Computed values

Compound  Symmetry  System  Method  Remark  Result
β-phase Si<sub>3</sub>N<sub>4</sub>(0001) with 6.0 nm⁻² NH<sub>2</sub> and 6.0 nm⁻² NH, with 4.0 nm⁻² NH<sub>2</sub> exchanged for F  -  removal of one surface atom as SiF4(g), surface unit cell of 1.50 nm²  r²SCAN+rVV10  not checked against measurements; an upper bound  ΔE<sub>removal</sub> at the most favorable site found, with any ligands drawn from the surface 12.90 eV
ZrO<sub>2</sub> (polar orthorhombic Pca2₁) doped with Ba on 3.12% of the cation sublattice and charge-balanced by vacancies on 1.56% of O sites  -  (111) film biaxially strained by -1%, one Zr<sub>31</sub>BaO<sub>63</sub> SQS, P reversal in 32 f.u., lowest path found, path unconstrained  HSE06 on r²SCAN+rVV10 geometries  not checked against measurements  energy barrier to polarisation reversal, ΔE<sub>b</sub> 37.5 meV per formula unit
atomic carbon adsorbed on rhodium (111) with oxygen preadsorbed at 13.9 atoms/nm²  -  1.01 nm² surface supercell  rev-vdW-DF2  an adsorbed atom has sunk below the surface  net Bader charge of the adsorbate -0.61 e; work-function difference between the surface with and without the adsorbate -0.06 eV; highest harmonic vibrational frequency of the adsorbate 620 1/cm
monoclinic ZrO2  P21/c  F on O's site next to a vacancy of O, charge +1, on the O site with 4 Zr at 2.15 to 2.27 Å and the O site with 3 Zr at 2.05 to 2.16 Å, atom: O with 4 Zr at 2.13 to 2.33 Å, 2.6 Å from the defect  HSE06 ΔSCF on r²SCAN geometries  such values missed their lab check  O 1s XPS chemical shift vs. the equivalent site in the defect-free crystal 0.37 eV; O 1s core-level binding energy shift relative to the average over O sites in the perfect crystal 0.62 eV
amorphous indium-gallium oxide (1:5 In:Ga)  -  In atom (bonded to 6 O; 3.26 Å from the defect) at interstitial H (charge -1; as H on metal; nearest metals Ga at 1.7 Å, Ga at 1.8 Å, Ga at 2.3 Å, Ga at 2.8 Å and In at 3.3 Å)  HSE06 on r²SCAN geometries  such values missed their lab check, which had only other elements; a learned potential made the glass; usually not the lowest form at this charge  ¹¹⁵In C_Q -255 MHz
O-deficient site (V_O) with 2 H added, close to the a-Al<sub>2</sub>O<sub>3</sub>/a-In<sub>3</sub>GaZn<sub>2</sub>O<sub>8</sub> interface  -  0.4 Å from interface 1 on the amorphous In<sub>3</sub>GaZn<sub>2</sub>O<sub>8</sub> side  HSE06  one site in one model; a metastable level; the glass itself may hold the carrier; the passivant doesn't stay bonded at the defect; includes a wider rearrangement of the stack; this method missed its lab check  thermodynamic charge-state transition energy (+3/+2) measured from the valence band top of amorphous In<sub>3</sub>GaZn<sub>2</sub>O<sub>8</sub> 0.52 eV
zinc-blende GeSi  F-43m  As on Si's site, in the growth that favours it most, with chemical potentials relative to the elements of -0.24 eV for As and 0 eV for Si  r²SCAN with HSE06 band edges  not checked against measurements  formation energy at the VBM for charge state +1 0.03 eV; defect formation enthalpy with the Fermi energy at midgap 0.58 eV
a free-standing (100) film of 6 cation layers cut from polar orthorhombic (Pca21) HfO2  -  polar axis c, with 2 HF taken up on each face per 25 Å² cell  r²SCAN+rVV10  not checked against measurements; sensitive to the arrangement of H; the k-mesh can miss a band edge  ionization energy averaged over both surfaces 7.70 eV; electron affinity averaged over both surfaces 2.67 eV; calculated energy gap (counting any surface states) 5.03 eV
antiparallel bilayer of WSi2N4 in AbBcBbA BaAcAaB stacking  -  stacking listed bottom to top, anions in uppercase  r²SCAN+rVV10  not checked against measurements  VB edge position at Γ relative to E<sub>vac</sub> on the upper side -5.170 eV; VBM weight on layer 1 from the bottom 50 %; VBM weight on layer 2 from the bottom 50 %; conduction band edge at K with respect to the vacuum level above the slab -2.960 eV; CBM weight on layer 1 from the bottom 50 %; CBM weight on layer 2 from the bottom 50 %
the reaction CH3C* → CH2C* + H* on Si-terminated C49-TiSi2(021) (axes a < c < b)  -  -  harmonic transition-state theory on optB88-vdW//rev-vdW-DF2  the same calculation in rev-vdW-DF2 missed its lab check on barriers  decadic logarithm of the forward rate coefficient in s⁻¹ at 200 °C 1.6; decadic logarithm of the forward rate coefficient in s⁻¹ at 300 °C 3.4; decadic logarithm of the forward rate coefficient in s⁻¹ at 400 °C 4.7; lg(k<sub>rev</sub>/s⁻¹) at 300 °C, site-normalised, unit coverages 6.4
clean Mo(110)  -  MoOCl4 adsorbed on a full inhibitor layer of ethanol (bound by EtOH → C2H5O* + ½ H2; 5.9 per nm²), less one molecule per cell,, 1.54 nm² slab cell, gas phase at 10 Pa  transition-state theory on rev-vdW-DF2//r²SCAN+rVV10  not checked against measurements; the adsorbed precursor is ionized, so this holds only at about one per cell; the reference layer relaxed to a lower form; with estimated vibrations  lg θ<sub>eq</sub> for molecular adsorption at 400 °C, with no reactions considered 0.0
oxygen vacancy in amorphous indium–gallium–zinc oxide (In:Ga:Zn atomic ratio 3:1:2)  -  168-atom supercell, sample 7  HSE06 + transition-state theory with r²SCAN prefactors  a learned potential made the glass; not checked against measurements  common logarithm of the defect's diffusion coefficient in cm² s⁻¹, charge state +2, 100 °C -23.5; common logarithm of the defect's diffusion coefficient in cm² s⁻¹, charge state +2, 200 °C -18.8; common logarithm of the defect's diffusion coefficient in cm² s⁻¹, charge state +2, 300 °C -15.8; common logarithm of the defect's diffusion coefficient in cm² s⁻¹, charge state +2, 400 °C -13.7